First-principles data

r2SCAN gives NbV2Zn3 (C2/m) a D(E) averaged from about 0.2 eV below to about 0.2 eV above E_F of 0.630 states/eV per atom.